Computed values

crystal & theory & remark & result \\
\hline
3C-SiC(110) contacted by Hf$_{5}$Ga$_{3}$ & r2SCAN with HSE06 band edges & this method failed its lab check & n-SBH 0.42 eV; p-SBH 1.80 eV \\
P6$_{3}$/mmc Hf(0001)/P6$_{3}$/mmc MoSe$_{2}$(0001) & r2SCAN+rVV10 with HSE06 band edges & this method failed a lab check: a barrier's change between two metals on one substrate & n-SBH 0.56 eV; p-SBH 0.84 eV \\
Pm-3m BaNbO$_{3}$(111)/P6$_{3}$mc GaN(11-20) & r2SCAN+rVV10 with HSE06 band edges & this method failed a lab check: a barrier's change between two metals on one substrate & n-SBH 1.04 eV; p-SBH 2.16 eV \\
AlGaN$_{2}$(0001) contacted by Ni$_{3}$Ge & r2SCAN with HSE06 band edges & this method failed its lab check & n-SBH 1.96 eV; p-SBH 2.22 eV \\
BP(001) contacted by Pt$_{2}$Si & r2SCAN with HSE06 band edges & this method failed a lab check: a barrier's change between two contacts on one III–V crystal; this method failed a lab check: a barrier's change between two nitrides or other such compounds on Si or Ge & n-SBH 1.37 eV; p-SBH 0.58 eV \\
B$_{0.7}$Si$_{0.3}$O$_{1.65}$ in contact with 4H-SiC & r2SCAN with hybrid band edges & a learned potential made the glass; this method failed a lab check: barrier for electrons & CBO (B$_{0.7}$Si$_{0.3}$O$_{1.65}$ relative to 4H-SiC) 3.644 eV \\
P2$_{1}$3 PtAl(100)/Pnma SrY$_{2}$O$_{4}$(001) & r2SCAN+rVV10 with HSE06 band edges & this method failed a lab check: a barrier's change between two metals on one substrate & n-SBH 1.82 eV; p-SBH 3.48 eV \\
single-layer ZrSe$_{3}$ on a Sb(01-12) electrode & r2SCAN+rVV10 with HSE06 band edges & the sheet didn't stay whole; this method failed a lab check: a barrier's change between two contacts, against spectra & n-SBH 0.662 eV; p-SBH 0.562 eV \\
Si(100) contacted by Hf$_{2}$Si, with segregated Se & r2SCAN with HSE06 band edges & this method failed its lab check & n-SBH 0.33 eV; p-SBH 0.79 eV \\
ZrGe on Si(111) & r2SCAN with HSE06 band edges & - & n-SBH 0.24 eV; p-SBH 0.87 eV \\
GaN(000-1) contacted by ScGa$_{3}$ & r2SCAN with HSE06 band edges & this method failed its lab check & n-SBH 1.08 eV; p-SBH 2.07 eV \\
AlGaAs$_{2}$(110) contacted by WB & r2SCAN with HSE06 band edges & this method failed its lab check & n-SBH 0.58 eV; p-SBH 1.16 eV \\